Calculated properties

Formula & Space group & Functional & Remark & Mean electron mass [m_e] \\
\hline
In$_{4}$Al$_{4}$P$_{4}$SbAs$_{3}$ & R3m, rhombohedral & PBE & - & 0.07 \\
Al4P3As & Amm2 & PBE+D3 & - & 0.31 \\
CaSc$_{2}$CO$_{2}$ & I4/mmm, tetragonal & r2SCAN & doubtful & 0.32 \\
InScZnO$_{4}$ & R3m, rhombohedral & PBEsol & - & 0.26 \\